crystal, system, theory, remark, result
wet-chemical Si-H bond oxidation by aqueous H₂SO₅ in a SiH(GeH₃)₂-H cluster representing SiGe, "3 extra explicit H2O, preassociated etchant at 1 mol/L, concerted oxidation", r2SCAN-D4/SMD//B3LYP-D4, this method missed its lab check, "reactant-complex free energy at 25 °C, referenced to the free reactants 33.9 kJ mol⁻¹; Gibbs energy of the transition state relative to the separated reactants (Si-O forms, H-O forms, Si-H breaks, O-O breaks and H transfer, 25 °C) 70.6 kJ mol⁻¹; ΔG of the product complex vs. separated reactants (25 °C) -388.9 kJ mol⁻¹"
aqueous reaction of water with the WO₃ model cluster WO₂(OH)-OWO₂OH that breaks the W–O bond, "no additional explicit H2O molecules, 1 mol/L etchant, hydrolytic route", PBE0-D3(BJ)/SMD//B3LYP-D4, "this method missed its lab check; includes the metal's uptake of water; the metal may hold too few waters; forms with a further bridge, which can be much lower, were left out", "reactant-complex free energy at 25 °C, referenced to the free reactants 2.0 kJ mol⁻¹; ΔG‡ (W–O cleavage, 25 °C, vs. separated reactants) 25.8 kJ mol⁻¹; ΔG of the product complex vs. separated reactants (25 °C) 17.5 kJ mol⁻¹"
aqueous cleavage of the Si-O bond of Si(CF₃)(OH)₂-OSiH₃ (a cluster model of a low-k film or a silane's monolayer) by water (helped by H₃PO₄), "associative pathway, 3 additional explicit waters, etchant concentration 1 mol/L", ωB97M-V/C-PCM//B3LYP-D4, this method missed its lab check, "reactant-complex free energy at 25 °C, referenced to the free reactants 16.9 kJ mol⁻¹; Gibbs energy of activation Δ‡G for TS1 measured from the isolated reactants (formation of the Si-O bond, 25 °C) 50.6 kJ mol⁻¹; Gibbs free energy of the first intermediate (adduct) relative to the separated reactants at 25 °C 50.7 kJ mol⁻¹; Gibbs free energy of TS2 (2 H transfers) relative to the separated reactants at 25 °C 77.0 kJ mol⁻¹; second-intermediate free energy referenced to the free reactants (adduct, 25 °C) 49.5 kJ mol⁻¹; free energy of the H-transfer transition state TS3 relative to the isolated reactants at 25 °C 66.9 kJ mol⁻¹"
Si-Si scission by HF₂⁻(aq) (Si model cluster: Si(OH)₃-Si(SiH₃)₃), "associative pathway, 3 additional explicit waters, etchant concentration 1 mol/L", ωB97M-V/SMD//B3LYP-D4, this method missed its lab check, "reactant-complex free energy at 25 °C, referenced to the free reactants 9.3 kJ mol⁻¹; Gibbs energy of activation Δ‡G for TS1 measured from the isolated reactants (formation of the Si-F bond, 25 °C) 41.8 kJ mol⁻¹; Gibbs free energy of the first intermediate (adduct) relative to the separated reactants at 25 °C 22.0 kJ mol⁻¹; relative Gibbs energy of TS2 (Si-Si cleavage, 25 °C, separated reactants = 0) 33.3 kJ mol⁻¹; ΔG of the second intermediate vs. separated reactants (bond broken, new group bound to the center, 25 °C) -2.3 kJ mol⁻¹; ΔG‡ of TS3 (step with 3 H transfers) with respect to the separated reactants at 25 °C 13.3 kJ mol⁻¹"
"aqueous reaction SiF₃-NHSiF₃ + HF + H₃O⁺ (Si–N cleavage, silicon nitride cluster model)", "1 M pre-complexed etchant, +3 explicit H2O, associative route", r2SCAN-D4/SMD//B3LYP-D4, this method missed its lab check, "reactant-complex free energy at 25 °C, referenced to the free reactants 29.3 kJ mol⁻¹; Gibbs free energy of the first intermediate (adduct) relative to the separated reactants at 25 °C 10.1 kJ mol⁻¹; relative Gibbs energy of TS2 (hydrogen transfer, 25 °C, separated reactants as zero) 18.4 kJ mol⁻¹; second-intermediate free energy referenced to the free reactants (adduct, 25 °C) -0.8 kJ mol⁻¹; free energy of the third transition state (Si-N bond breaking) with respect to the isolated reactants at 25 °C 5.0 kJ mol⁻¹"
aqueous cleavage of the Si-Si bond of SiH2(NH2)-SiH3 (a cluster model of silicon-rich nitride) by F⁻, "associative pathway, 3 additional explicit waters, etchant concentration 1 mol/L", r2SCAN-D4/SMD//B3LYP-D4, this method missed its lab check, "reactant-complex free energy at 25 °C, referenced to the free reactants 29.0 kJ mol⁻¹; Gibbs energy of activation Δ‡G for TS1 measured from the isolated reactants (formation of the Si-F bond, 25 °C) 45.6 kJ mol⁻¹; Gibbs free energy of the first intermediate (adduct) relative to the separated reactants at 25 °C 32.5 kJ mol⁻¹; relative Gibbs energy of TS2 (hydrogen transfer, 25 °C, separated reactants as zero) 40.3 kJ mol⁻¹; second-intermediate free energy referenced to the free reactants (adduct, 25 °C) 30.7 kJ mol⁻¹; Gibbs energy of the third activated complex (Si-O bond forming) minus the summed Gibbs energies of the individual reactants at 25 °C 61.2 kJ mol⁻¹"
aqueous cleavage of the Si-O bond of Si(OH)3-OGe(OH)3 (a cluster model of SiGe's oxide) by OH⁻ with N(CH3)4⁺, "1 M pre-complexed etchant, +3 explicit H2O, associative route", PBE0-D3(BJ)/SMD//B3LYP-D4, this method missed its lab check, "reactant-complex free energy at 25 °C, referenced to the free reactants -31.7 kJ mol⁻¹; free energy of TS1 (Si–O formation with H transfer) relative to the isolated reactants at 25 °C 17.1 kJ mol⁻¹; free energy ΔG of the reaction intermediate referenced to infinitely separated reactants (adduct, 25 °C) -0.6 kJ mol⁻¹; ΔG‡(TS2) with respect to the separated reactants for Si–O bond scission at 25 °C 13.6 kJ mol⁻¹; ΔG of the product complex vs. separated reactants (25 °C) -20.7 kJ mol⁻¹"
aqueous-phase scission of the silicon–oxygen bond in SiF₃-OSi(OH)₃ (a molecular model for SiO₂) by the F⁻ ion, "1 explicit waters beyond the reactants, c(etchant) = 1 mol/L, associative", LC-ωPBE-D3(BJ)/SMD//B3LYP-D4, "this method missed its lab check; with so few waters the separated reactants lie too high, so the etchant seems too reactive", "reactant-complex free energy at 25 °C, referenced to the free reactants -14.9 kJ mol⁻¹; Gibbs energy of activation Δ‡G for TS1 measured from the isolated reactants (formation of the Si-F bond, 25 °C) -11.3 kJ mol⁻¹; Gibbs free energy of the first intermediate (adduct) relative to the separated reactants at 25 °C -69.3 kJ mol⁻¹; ΔG_TS2 relative to the free reactants (Si-O bond forming, T = 25 °C) -46.5 kJ mol⁻¹; second-intermediate free energy referenced to the free reactants (adduct, 25 °C) -57.5 kJ mol⁻¹; Gibbs energy of the third activated complex (breaking of the Si-O bond and transfer of H) minus that of the separated reactants at 25 °C -0.6 kJ mol⁻¹"